Relaxed structures from a DFT study of these cases:
- bis(ethylcyclopentadienyl)ruthenium adsorbed on a full inhibitor layer of butylphosphonic acid (bound by BuPO3H2 + OH* → PC4H10O3* + H2O; 3.4 per nm²) on amorphous MoO3 with 4.1 OH per nm² (a model of molybdenum's native oxide)
- the reaction Ru(EtCp)2 → C14H17Ru* + H* (by C-H scission; Ru(EtCp)2 = bis(ethylcyclopentadienyl)ruthenium) at a full inhibitor layer of butylphosphonic acid (bound by BuPO3H2 + OH* → PC4H10O3* + H2O; 3.4 per nm²) on amorphous MoO3 with 4.1 OH per nm² (a model of molybdenum's native oxide)
- the reaction [C4H9O3P]H* + Ru(EtCp)2 → [C4H9O3P]Ru(EtCp)* + EtCpH (Ru(EtCp)2 = bis(ethylcyclopentadienyl)ruthenium) at a full inhibitor layer of butylphosphonic acid (bound by BuPO3H2 + OH* → PC4H10O3* + H2O; 3.4 per nm²) on amorphous MoO3 with 4.1 OH per nm² (a model of molybdenum's native oxide)
- bis(ethylcyclopentadienyl)ruthenium adsorbed on a full inhibitor layer of butylphosphonic acid (bound by BuPO3H2 + OH* → PC4H10O3* + H2O; 3.4 per nm²), less one molecule per cell, on amorphous MoO3 with 4.1 OH per nm² (a model of molybdenum's native oxide)
- the reaction Ru(EtCp)2 → C14H17Ru* + H* (by C-H scission; Ru(EtCp)2 = bis(ethylcyclopentadienyl)ruthenium) at a full inhibitor layer of butylphosphonic acid (bound by BuPO3H2 + OH* → PC4H10O3* + H2O; 3.4 per nm²), less one molecule per cell, on amorphous MoO3 with 4.1 OH per nm² (a model of molybdenum's native oxide)
- the reaction [C4H9O3P]H* + Ru(EtCp)2 → [C4H9O3P]Ru(EtCp)* + EtCpH (Ru(EtCp)2 = bis(ethylcyclopentadienyl)ruthenium) at a full inhibitor layer of butylphosphonic acid (bound by BuPO3H2 + OH* → PC4H10O3* + H2O; 3.4 per nm²), less one molecule per cell, on amorphous MoO3 with 4.1 OH per nm² (a model of molybdenum's native oxide)
- the reaction O-H* + Ru(EtCp)2 → O-Ru(EtCp)* + EtCpH (Ru(EtCp)2 = bis(ethylcyclopentadienyl)ruthenium) at a full inhibitor layer of butylphosphonic acid (bound by BuPO3H2 + OH* → PC4H10O3* + H2O; 3.4 per nm²), less one molecule per cell, on amorphous MoO3 with 4.1 OH per nm² (a model of molybdenum's native oxide)

They can include metastable forms and reference structures, such as a clean host or a free molecule. Learned potentials proposed many of the starting structures, and made any amorphous part.

A slab (C34H69Mo24O85P5Ru), relaxed in r2SCAN+rVV10 with the first 43 atoms held:
218
Lattice="13 0 0 -6.5 11.2583 0 0 0 32.5" pbc="T T F"
O -2.151 4.494 6
O -0.95 9.185 7.229
O 8.567 1.091 7.396
Mo -2.117 4.834 7.626
O -1.539 6.527 7.747
O 6.435 5.624 7.984
O 9.152 5.327 8.115
O -0.499 4.087 8.322
O 10.257 3.019 8.43
O 5.813 8.746 8.506
O 2.169 2.164 8.592
O 3.189 4.625 8.637
Mo -1.074 8.255 8.609
O 0.763 7.199 8.722
Mo 8.963 1.84 8.828
O 2.924 8.847 8.979
O 7.749 3.328 9.081
Mo 7.602 5.463 9.164
O -2.623 8.65 9.317
O 4.824 2.537 9.488
Mo 2.947 3.269 9.6
O 0.022 9.267 9.84
O 9.829 0.616 9.915
O -0.38 1.605 9.937
O 7.693 7.056 9.885
Mo 1.635 8.255 9.87
Mo -0.291 3.282 9.985
O -5.095 9.765 10.029
O 7.378 1.193 10.089
Mo 6.277 8.704 10.109
O -2.503 11.09 10.23
Mo 6.331 2.698 10.397
O 1.331 3.843 10.587
O 6.424 4.612 10.554
O -1.199 6.78 10.633
O 5.244 7.024 10.683
O 5.21 9.742 10.908
Mo -3.538 9.984 10.949
O 9.081 5.018 10.977
O -1.529 3.874 11.064
O 2.178 7.141 11.236
O 3.85 4.557 11.278
O 2.118 9.838 11.312
O 2.978 2.063 11.457
O 9.077 2.427 11.628
Mo 9.026 0.254 11.654
Mo 4.958 5.722 11.854
O -2.655 8.628 12.015
O 6.017 2.5 12.066
Mo 9.693 3.99 12.259
Mo -1.48 7.246 12.259
O -4.114 10.875 12.348
O 7.119 8.233 12.403
O 10.321 0.179 12.7
O 0.228 7.661 12.777
O 7.576 0.581 12.926
O 1.595 5.113 12.947
O -2.151 5.797 12.942
Mo 2.681 1.657 13.132
O 6.154 5.098 13.075
O 3.876 6.525 13.087
Mo 1.935 6.733 13.103
O 0.833 1.894 13.217
O 11.215 3.051 13.287
O 4.628 0.779 13.371
O 8.747 4.214 13.703
O 3.264 3.013 13.946
Mo 6.216 1.253 13.952
Mo 7.085 8.397 14.134
Mo -0.503 2.544 14.425
O 2.548 8.279 14.37
O 6.055 9.795 14.604
O 6.294 2.953 14.658
O -1.689 8.082 14.689
O -4.298 8.566 14.745
O 2.53 0.541 14.928
O 6.473 6.867 14.852
Mo 6.308 4.856 15.009
O 1.123 6.498 14.961
O 0.4 3.773 15.127
H -0.269 8.646 15.32
O 6.368 0.34 15.385
O 12.332 1.065 15.431
O -3.147 5.931 15.524
P 1.686 7.816 15.567
O 3.542 10.713 15.718
O 10.975 3.367 15.783
O 4.858 4.954 15.828
O 0.549 8.821 15.874
Mo -2.721 7.654 16.049
O 7.578 4.821 16.231
Mo 5.146 10.542 16.256
Mo 9.599 4.232 16.365
Mo 2.142 0.523 16.656
O 8.583 2.588 16.701
H 8.832 0.12 16.839
H 3.627 7.434 16.799
O -2.917 9.623 16.795
H -0.352 10.811 16.813
O -5.701 10.711 16.949
O 5.196 8.978 16.968
O 1.639 2.075 17.062
C 2.566 7.421 17.057
H 2.301 6.37 17.23
O -1.609 7.38 17.286
O 8.598 7.453 17.286
H 5.877 2.151 17.35
O 8.268 0.321 17.616
O -0.658 10.443 17.683
H 5.804 7.676 17.757
O 11.361 0.271 17.904
O 10.002 4.629 17.937
O 3.615 0.431 17.981
P 8.15 1.842 18.006
H 0.071 5.24 18.014
P -2.164 10.3 17.954
H -0.631 2.797 18.174
H 2.531 9.291 18.171
C 6.414 2.155 18.304
O 6.316 7.009 18.288
C 2.288 8.236 18.32
H 6.404 4.314 18.552
P 7.776 7.516 18.556
H 1.219 8.194 18.552
H 4.048 3.764 18.67
H 6.065 1.287 18.867
C 6.131 3.417 19.117
C 0.096 5.256 19.107
O 7.745 8.941 19.133
O 8.947 2.193 19.217
H 0.847 1.144 19.331
C -0.534 2.817 19.264
H 1.465 3.601 19.285
H 4.174 7.859 19.264
P 11.711 0.142 19.429
H -0.901 5.554 19.443
H 0.803 6.026 19.422
H 6.803 9.436 19.408
C 4.665 3.509 19.539
H 8.265 5.391 19.464
H 3.005 6.57 19.459
C 3.119 7.659 19.461
H -1.716 8.621 19.537
C -2.212 9.596 19.583
H -1.522 3.077 19.658
C 0.475 3.89 19.659
H 9.805 1.178 19.817
C -0.113 1.438 19.768
C 8.42 6.417 19.804
H -3.494 6.561 19.83
H -3.264 9.438 19.822
O 5.712 10.038 19.822
H 0.457 10.515 19.782
H 4.325 2.523 19.875
H 6.764 3.399 20.011
O 10.41 0.44 20.221
H 4.673 0.308 20.418
H 4.814 5.512 20.352
C -1.547 10.527 20.622
C 4.464 4.523 20.656
H 0.551 3.929 20.753
C 2.76 8.206 20.832
C -0.035 10.398 20.751
H 0.021 1.439 20.855
H 3.411 4.614 20.937
H 2.825 9.296 20.851
H 6.703 6.606 21.104
H 1.747 7.914 21.119
H 0.197 9.384 21.086
H 2.244 1.92 21.247
C 7.795 6.645 21.18
H -5.138 10.61 21.194
H 6.846 1.176 21.396
H 5.026 4.227 21.547
H 8.04 7.653 21.531
H 3.445 7.818 21.589
H -2.001 10.303 21.589
C 7.026 0.152 21.741
H 8.032 4.609 21.828
H 8.104 0.034 21.862
C 2.406 1.17 22.006
C -4.552 11.074 21.973
C 8.268 5.613 22.198
H 9.36 5.657 22.275
H 11.545 1.827 22.534
H 4.457 10.532 22.468
H 6.555 0.048 22.722
H 6.374 9.059 22.871
C 3.134 1.362 23.218
C -4.1 10.439 23.171
H 4.902 8.172 23.274
C 12.012 1.557 23.47
H 3.596 2.286 23.531
H 6.55 5.762 23.51
H -4.28 9.411 23.454
C 4.742 10.322 23.501
C 7.639 5.826 23.567
C 5.529 9.018 23.559
Ru 1.061 0.811 23.688
C 3.135 0.132 23.951
H 7.885 6.814 23.964
C 11.971 0.25 24.053
H 3.805 10.209 24.063
H -0.065 3.474 24.172
C -0.264 2.427 24.34
H 7.983 5.081 24.286
H 5.917 8.822 24.561
H -1.691 10.63 25
C -2.656 11.097 25.235
C 12.677 0.327 25.299
C 0.144 1.665 25.476
H 4.73 1.785 25.615
H -3.228 10.345 25.786
H 6.328 10.77 25.99
C 4.081 1.061 26.111
H 3.137 1.559 26.339
H 0.7 2.036 26.324
H 4.559 0.78 27.05

A slab (C34H69Mo24O85P5Ru), relaxed in r2SCAN+rVV10 with the first 43 atoms held:
218
Lattice="13 0 0 -6.5 11.2583 0 0 0 32.5" pbc="T T F"
O -2.151 4.494 6
O -0.95 9.185 7.229
O 8.567 1.091 7.396
Mo -2.117 4.834 7.626
O -1.539 6.527 7.747
O 6.435 5.624 7.984
O 9.152 5.327 8.115
O -0.499 4.087 8.322
O 10.257 3.019 8.43
O 5.813 8.746 8.506
O 2.169 2.164 8.592
O 3.189 4.625 8.637
Mo -1.074 8.255 8.609
O 0.763 7.199 8.722
Mo 8.963 1.84 8.828
O 2.924 8.847 8.979
O 7.749 3.328 9.081
Mo 7.602 5.463 9.164
O -2.623 8.65 9.317
O 4.824 2.537 9.488
Mo 2.947 3.269 9.6
O 0.022 9.267 9.84
O 9.829 0.616 9.915
O -0.38 1.605 9.937
O 7.693 7.056 9.885
Mo 1.635 8.255 9.87
Mo -0.291 3.282 9.985
O -5.095 9.765 10.029
O 7.378 1.193 10.089
Mo 6.277 8.704 10.109
O -2.503 11.09 10.23
Mo 6.331 2.698 10.397
O 1.331 3.843 10.587
O 6.424 4.612 10.554
O -1.199 6.78 10.633
O 5.244 7.024 10.683
O 5.21 9.742 10.908
Mo -3.538 9.984 10.949
O 9.081 5.018 10.977
O -1.529 3.874 11.064
O 2.178 7.141 11.236
O 3.85 4.557 11.278
O 2.118 9.838 11.312
O 2.991 2.062 11.449
O 9.073 2.424 11.631
Mo 9.022 0.253 11.65
Mo 4.95 5.727 11.857
O -2.684 8.602 11.975
O 6.016 2.488 12.064
Mo 9.695 3.988 12.253
Mo -1.491 7.238 12.264
O 7.129 8.23 12.431
O -4.111 10.876 12.351
O 10.321 0.183 12.692
O 0.226 7.648 12.791
O 7.577 0.567 12.94
O 1.582 5.135 12.942
O -2.139 5.766 12.922
Mo 2.692 1.649 13.119
O 6.151 5.087 13.073
O 3.87 6.535 13.083
Mo 1.92 6.751 13.12
O 0.84 1.906 13.184
O 11.217 3.042 13.286
O 4.628 0.767 13.38
O 8.763 4.212 13.708
O 3.269 3.001 13.946
Mo 6.219 1.224 13.971
Mo 7.024 8.398 14.157
Mo -0.477 2.558 14.398
O 2.581 8.289 14.435
O -1.859 8.024 14.461
O 5.989 9.806 14.573
O 6.317 2.934 14.656
O 6.394 6.865 14.844
O 2.496 0.521 14.899
O -4.393 8.554 14.873
Mo 6.308 4.833 14.995
O 1.174 6.476 15.007
O 0.424 3.797 15.085
O 6.353 0.324 15.413
O -0.619 1.072 15.41
O -3.102 5.931 15.527
P 1.808 7.742 15.646
O 3.495 10.837 15.689
O 11.021 3.379 15.792
O 4.864 4.9 15.826
Mo -2.686 7.68 15.938
O 0.737 8.787 16.069
O 7.603 4.821 16.198
Mo 5.095 10.619 16.213
Mo 9.62 4.225 16.346
Mo 2.12 0.501 16.628
H -0.025 8.369 16.556
O 8.63 2.552 16.651
O -2.895 9.626 16.744
H 3.793 7.195 16.805
H 8.715 0.107 16.853
O 5.1 9.052 16.924
O -5.705 10.676 16.945
H -0.321 10.767 16.942
O 1.625 2.054 17.042
O -1.359 7.527 17.016
C 2.739 7.229 17.084
H 2.43 6.192 17.255
H 5.82 2.014 17.376
O -4.145 7.364 17.462
H 5.856 7.835 17.484
H 0.247 5.015 17.608
O 8.197 0.34 17.653
O -0.674 10.394 17.789
O 11.384 0.344 17.866
O 3.607 0.423 17.945
O 9.971 4.61 17.934
O 6.346 7.051 17.878
P 8.136 1.88 17.976
H 6.478 3.494 18.043
P -2.205 10.279 17.954
H -0.588 2.698 18.074
C 6.435 2.407 18.191
H 2.798 9.115 18.161
C 2.497 8.078 18.335
P 7.742 7.395 18.485
H 1.422 8.112 18.546
C 0.155 5.184 18.686
H -0.87 5.5 18.879
H 3.87 2.775 18.95
H 0.813 6.01 18.965
O 8.921 2.224 19.196
C -0.502 2.806 19.159
H 1.501 3.58 19.193
H 7.921 5.16 19.241
O 7.699 8.774 19.177
H -2.246 7.484 19.27
P 11.728 0.161 19.39
H 0.886 1.152 19.394
H 4.31 7.645 19.396
H 6.801 9.318 19.385
H -1.496 3.097 19.515
C 0.494 3.919 19.459
C 5.827 2.112 19.56
H 3.042 6.454 19.641
C 3.235 7.531 19.551
C -2.401 9.614 19.591
H 5.626 1.042 19.653
C 7.974 6.137 19.731
H -0.729 8.242 19.684
O 5.707 10.047 19.748
H 9.808 1.183 19.766
C -0.098 1.46 19.764
C 4.549 2.91 19.798
H 4.801 3.978 19.822
H -3.473 9.624 19.795
C -1.799 8.245 19.912
H 8.994 6.226 20.114
O 10.414 0.453 20.164
H -1.939 10.386 20.22
H 6.559 2.35 20.338
H 5.938 6.162 20.439
H 0.502 4.128 20.535
H 2.982 9.322 20.738
C 2.82 8.246 20.829
H -0.032 1.507 20.858
C 6.947 6.246 20.858
H 3.519 1.468 21.045
H 1.758 8.083 21.042
C 3.851 2.51 21.09
H -1.94 5.721 21.116
H 2.97 3.127 21.278
H 7.004 7.239 21.319
C -2.019 7.881 21.378
H 7.108 4.187 21.454
H -0.393 6.452 21.524
H -3.093 7.921 21.6
H 10.869 2.566 21.746
C -1.467 6.502 21.719
H 3.392 7.89 21.689
H 8.525 2.086 21.77
H 4.522 2.609 21.947
C 7.14 5.175 21.925
H -1.549 8.638 22.015
H 4.769 10.125 22.137
H -5.65 10.855 22.127
H 8.967 0.524 22.438
H 8.143 5.27 22.36
C 8.402 1.436 22.638
H 0.326 3.298 22.607
H 5.08 5.154 22.595
H 7.342 1.182 22.715
C 11.178 2.674 22.775
H -1.629 6.252 22.769
C 6.083 5.268 23.017
C 5.367 10.323 23.012
C 6.738 10.719 23.006
C -0.521 3.053 23.23
H 6.122 6.238 23.518
H 6.214 4.493 23.774
Ru 12.041 1.038 23.947
C 8.886 2.113 23.914
C 10.346 2.44 23.917
H 8.326 3.046 24.062
H 2.826 10.118 24.093
C 4.922 10.236 24.37
C -5.847 10.888 24.361
C -0.537 3.056 24.657
H -4.865 11.188 24.694
H 8.661 1.488 24.783
H 3.545 8.678 24.774
C 3.571 9.774 24.816
C 11.153 2.675 25.078
C 6.036 10.589 25.202
H 0.294 3.299 25.301
H 10.817 2.584 26.101
C 3.192 10.231 26.219
H 9.763 0.059 26.303
H 6.033 10.628 26.28
H 2.172 9.931 26.465
H 3.853 9.796 26.97

A slab (C34H69Mo24O85P5Ru), relaxed in r2SCAN+rVV10 with the first 43 atoms held:
218
Lattice="13 0 0 -6.5 11.2583 0 0 0 32.5" pbc="T T F"
O -2.151 4.494 6
O -0.95 9.185 7.229
O 8.567 1.091 7.396
Mo -2.117 4.834 7.626
O -1.539 6.527 7.747
O 6.435 5.624 7.984
O 9.152 5.327 8.115
O -0.499 4.087 8.322
O 10.257 3.019 8.43
O 5.813 8.746 8.506
O 2.169 2.164 8.592
O 3.189 4.625 8.637
Mo -1.074 8.255 8.609
O 0.763 7.199 8.722
Mo 8.963 1.84 8.828
O 2.924 8.847 8.979
O 7.749 3.328 9.081
Mo 7.602 5.463 9.164
O -2.623 8.65 9.317
O 4.824 2.537 9.488
Mo 2.947 3.269 9.6
O 0.022 9.267 9.84
O 9.829 0.616 9.915
O -0.38 1.605 9.937
O 7.693 7.056 9.885
Mo 1.635 8.255 9.87
Mo -0.291 3.282 9.985
O -5.095 9.765 10.029
O 7.378 1.193 10.089
Mo 6.277 8.704 10.109
O -2.503 11.09 10.23
Mo 6.331 2.698 10.397
O 1.331 3.843 10.587
O 6.424 4.612 10.554
O -1.199 6.78 10.633
O 5.244 7.024 10.683
O 5.21 9.742 10.908
Mo -3.538 9.984 10.949
O 9.081 5.018 10.977
O -1.529 3.874 11.064
O 2.178 7.141 11.236
O 3.85 4.557 11.278
O 2.118 9.838 11.312
O 2.996 2.057 11.435
O 9.086 2.418 11.604
Mo 9.025 0.252 11.655
Mo 4.957 5.724 11.853
O -2.668 8.611 11.999
O 6.023 2.506 12.068
Mo 9.703 3.975 12.245
Mo -1.496 7.226 12.265
O 7.098 8.219 12.394
O -4.105 10.88 12.352
O 10.327 0.177 12.692
O 0.215 7.618 12.797
O -2.16 5.76 12.923
O 7.593 0.598 12.953
O 1.571 5.125 12.983
Mo 2.728 1.68 13.12
O 6.16 5.111 13.076
O 3.879 6.533 13.097
Mo 1.945 6.741 13.106
O 0.885 1.945 13.217
O 11.239 3.023 13.263
O 4.641 0.766 13.354
O 8.774 4.141 13.713
O 3.331 3.054 13.887
Mo 6.216 1.261 13.964
Mo 7.062 8.397 14.122
O 2.5 8.452 14.239
Mo -0.468 2.576 14.41
O -1.748 7.975 14.575
O 6.067 9.83 14.578
O 6.241 2.972 14.661
O -4.318 8.552 14.725
O 6.421 6.89 14.855
O 2.587 0.637 14.962
Mo 6.242 4.866 15.012
O 1.293 6.576 15.032
O 0.368 3.845 15.121
H -0.372 8.61 15.118
O 6.341 0.373 15.409
O -0.546 1.097 15.431
O -3.216 5.887 15.455
P 1.683 8.019 15.47
O 10.938 3.311 15.735
O 0.419 8.901 15.662
O 3.621 10.817 15.733
O 4.796 4.981 15.836
Mo -2.75 7.591 15.98
O 7.525 4.824 16.214
Mo 5.235 10.607 16.238
Mo 9.546 4.177 16.278
O 8.497 2.552 16.612
Mo 2.206 0.542 16.687
O -2.797 9.581 16.682
H 8.911 0.108 16.787
H 3.524 7.626 16.835
O -5.603 10.68 16.918
H -0.23 10.668 16.937
C 2.52 8.006 17.022
O 5.251 9.059 16.98
O 1.67 2.056 17.188
O -1.606 7.273 17.177
O 8.607 7.459 17.261
H 2.618 9.048 17.337
H 5.829 1.907 17.364
O 8.306 0.276 17.548
H 5.772 7.692 17.69
O 9.941 4.583 17.849
O -0.59 10.324 17.786
O 11.537 0.37 17.887
P 8.134 1.796 17.931
H 1.973 6.11 17.876
P -2.122 10.185 17.919
O 3.679 0.325 17.996
C 1.818 7.169 18.101
H 0.738 7.341 18.076
O 6.273 6.977 18.167
C 6.401 2.032 18.288
H 6.255 4.199 18.331
H -0.763 2.952 18.446
H 3.948 3.361 18.542
P 7.725 7.47 18.501
H 6.134 1.198 18.943
C 6.057 3.345 18.986
H -0.868 5.612 19.004
O 8.961 2.189 19.11
O 7.682 8.868 19.124
H 8.204 5.306 19.324
P 11.738 0.175 19.426
C 4.596 3.368 19.425
H 3.448 7.656 19.436
H -1.766 8.385 19.353
H 6.75 9.435 19.416
H 1.843 9.648 19.415
H 0.816 1.323 19.535
C -0.701 2.887 19.536
H 1.09 4.08 19.482
C 2.361 7.525 19.488
C -2.303 9.333 19.461
H -3.366 9.119 19.577
H 9.778 1.126 19.694
C 8.336 6.316 19.716
H 4.507 5.503 19.764
H -3.581 6.47 19.779
O 5.746 10.074 19.821
C -0.183 1.506 19.944
H -1.723 3.016 19.904
H 6.701 3.462 19.864
H 4.374 2.445 19.974
C -0.574 5.358 20.024
O 10.354 0.37 20.096
C 0.166 4.026 20.067
C 1.715 8.779 20.064
H 2.188 6.686 20.166
H 0.641 8.617 20.194
C 4.286 4.575 20.295
H 0.038 6.174 20.416
H 3.236 4.596 20.593
H -1.486 5.3 20.625
H -0.738 10.359 20.565
C -1.8 10.121 20.674
H -2.338 11.073 20.745
H -0.116 1.426 21.036
H 6.598 6.321 20.996
H 2.138 9.032 21.038
H 0.467 3.808 21.099
C 7.679 6.468 21.087
H 4.891 4.56 21.207
H 7.786 1.995 21.266
H 7.818 7.491 21.452
H 10.029 2.403 21.671
H 8.103 4.458 21.727
H 8.059 0.364 21.851
H 6.424 1.054 21.874
H -1.491 8.355 21.859
C -2.024 9.309 21.948
C 7.481 1.275 22.027
H -3.089 9.059 22.023
H 4.081 10.016 21.982
C 8.253 5.479 22.095
H 9.339 5.615 22.157
H 6.573 10.788 22.58
C 10.148 2.486 22.74
H -0.74 3.196 22.959
C 4.463 10.175 22.978
C -1.572 10.038 23.204
H -0.501 10.245 23.174
C 5.786 10.603 23.295
H -2.09 10.995 23.313
C 7.714 1.819 23.43
C -1.668 2.898 23.422
H 6.559 5.448 23.451
C 7.637 5.633 23.478
H 1.742 9.928 23.48
H 7.097 2.716 23.572
C 9.139 2.187 23.71
H 7.784 6.646 23.861
Ru 10.854 0.845 24.007
H -1.775 9.446 24.098
H 7.372 1.099 24.18
H 8.083 4.936 24.19
H 2.321 8.427 24.165
C 3.73 10.014 24.197
C 2.323 9.515 24.31
C 5.883 10.717 24.714
C 11.068 2.856 24.825
C 9.72 2.414 25.001
C 4.618 10.353 25.271
H -6.244 11.022 25.271
H -1.238 3.109 25.611
H 0.602 9.553 25.627
C 1.652 9.848 25.636
H 1.707 10.92 25.838
H 9.214 2.282 25.946
H 4.373 10.341 26.321
H 2.135 9.328 26.465

A slab (C20H51Mo24O85P5), relaxed in r2SCAN+rVV10 with the first 43 atoms held:
185
Lattice="13 0 0 -6.5 11.2583 0 0 0 32.5" pbc="T T F"
O -2.151 4.494 6
O -0.95 9.185 7.229
O 8.567 1.091 7.396
Mo -2.117 4.834 7.626
O -1.539 6.527 7.747
O 6.435 5.624 7.984
O 9.152 5.327 8.115
O -0.499 4.087 8.322
O 10.257 3.019 8.43
O 5.813 8.746 8.506
O 2.169 2.164 8.592
O 3.189 4.625 8.637
Mo -1.074 8.255 8.609
O 0.763 7.199 8.722
Mo 8.963 1.84 8.828
O 2.924 8.847 8.979
O 7.749 3.328 9.081
Mo 7.602 5.463 9.164
O -2.623 8.65 9.317
O 4.824 2.537 9.488
Mo 2.947 3.269 9.6
O 0.022 9.267 9.84
O 9.829 0.616 9.915
O -0.38 1.605 9.937
O 7.693 7.056 9.885
Mo 1.635 8.255 9.87
Mo -0.291 3.282 9.985
O -5.095 9.765 10.029
O 7.378 1.193 10.089
Mo 6.277 8.704 10.109
O -2.503 11.09 10.23
Mo 6.331 2.698 10.397
O 1.331 3.843 10.587
O 6.424 4.612 10.554
O -1.199 6.78 10.633
O 5.244 7.024 10.683
O 5.21 9.742 10.908
Mo -3.538 9.984 10.949
O 9.081 5.018 10.977
O -1.529 3.874 11.064
O 2.178 7.141 11.236
O 3.85 4.557 11.278
O 2.118 9.838 11.312
O 2.99 2.061 11.445
Mo 9.021 0.255 11.649
O 9.065 2.426 11.635
Mo 4.951 5.725 11.857
O -2.682 8.6 11.976
O 6.013 2.487 12.063
Mo 9.69 3.99 12.255
Mo -1.49 7.237 12.265
O 7.132 8.241 12.423
O -4.108 10.876 12.351
O 10.316 0.192 12.695
O 0.234 7.652 12.78
O 7.568 0.565 12.93
O 1.596 5.141 12.944
O -2.138 5.764 12.92
Mo 2.686 1.657 13.117
O 6.142 5.08 13.069
O 3.872 6.542 13.082
Mo 1.923 6.759 13.119
O 0.832 1.907 13.171
O 11.205 3.038 13.294
O 4.62 0.778 13.394
O 8.741 4.226 13.695
O 3.257 3.014 13.938
Mo 6.22 1.226 13.971
Mo 7.043 8.397 14.153
Mo -0.479 2.553 14.397
O 2.589 8.275 14.443
O -1.839 8.002 14.46
O 6.013 9.798 14.593
O 6.34 2.934 14.653
O 6.423 6.853 14.833
O 2.474 0.545 14.901
O -4.369 8.543 14.853
Mo 6.341 4.833 14.999
O 1.152 6.484 14.993
O 0.43 3.793 15.069
O 6.363 0.322 15.409
O -0.598 1.069 15.417
O -3.078 5.913 15.539
P 1.807 7.728 15.652
O 3.516 10.85 15.694
O 11.04 3.365 15.808
O 4.9 4.892 15.833
Mo -2.664 7.667 15.942
O 0.759 8.789 16.088
O 7.631 4.812 16.206
Mo 5.107 10.617 16.238
Mo 9.648 4.215 16.377
Mo 2.1 0.529 16.631
H -0.004 8.381 16.581
O 8.65 2.553 16.678
O -2.876 9.616 16.719
H 3.789 7.137 16.789
H 8.732 0.106 16.859
O 5.09 9.038 16.92
H -0.31 10.775 16.94
O -1.339 7.516 17.02
O -5.702 10.678 16.963
O 1.597 2.075 17.061
C 2.737 7.178 17.075
H 2.416 6.142 17.23
H 5.843 2.027 17.389
O -4.127 7.366 17.452
H 5.862 7.813 17.458
O 8.204 0.332 17.654
H 0.261 4.97 17.73
O 6.364 7.029 17.831
O -0.671 10.4 17.782
O 11.385 0.317 17.9
O 3.611 0.431 17.903
P -2.204 10.283 17.927
P 8.155 1.869 17.999
O 10.013 4.604 17.959
H 6.502 3.488 18.096
C 6.455 2.398 18.217
H -0.61 2.676 18.171
H 2.815 9.045 18.185
C 2.515 8.006 18.344
P 7.745 7.388 18.464
H 1.444 8.033 18.574
C 0.177 5.133 18.809
H 3.896 2.769 18.967
H -0.843 5.464 19.007
H 0.85 5.946 19.09
O 8.943 2.201 19.218
H 7.979 5.152 19.211
O 7.679 8.761 19.155
C -0.506 2.756 19.256
H 1.504 3.511 19.297
H -2.233 7.5 19.284
P 11.716 0.11 19.43
H 0.879 1.09 19.423
H 4.348 7.542 19.353
H 6.764 9.299 19.389
C 3.276 7.429 19.532
H 5.636 0.996 19.635
C 5.841 2.067 19.575
H -1.492 3.038 19.64
C 0.501 3.856 19.569
H 3.081 6.35 19.599
C -2.425 9.633 19.565
C 7.977 6.127 19.706
H -0.732 8.29 19.699
H -3.502 9.626 19.745
H 9.817 1.153 19.819
C -0.096 1.393 19.818
C 4.564 2.862 19.829
O 5.682 9.984 19.759
H 4.821 3.925 19.904
C -1.804 8.28 19.915
H 8.979 6.253 20.126
O 10.408 0.408 20.206
H -1.992 10.419 20.197
H 5.921 6.043 20.34
H 6.57 2.28 20.362
H 0.515 4.047 20.649
C 6.906 6.188 20.794
C 2.897 8.114 20.837
H 3.095 9.185 20.784
H -0.006 1.417 20.909
H 3.489 1.379 20.986
C 3.845 2.408 21.091
H 1.834 7.974 21.056
H -1.936 5.784 21.185
H 6.89 7.186 21.246
H 2.979 3.034 21.309
H 7.192 4.149 21.407
C -2.036 7.946 21.385
H -0.395 6.541 21.57
H -3.112 7.977 21.595
H 3.468 7.71 21.675
C -1.469 6.585 21.765
C 7.124 5.137 21.875
H 4.511 2.442 21.958
H -1.582 8.725 22.009
H 5.042 4.966 22.448
H 8.094 5.308 22.357
H -1.629 6.369 22.822
C 6.013 5.15 22.915
H 5.958 6.119 23.417
H 6.167 4.386 23.679
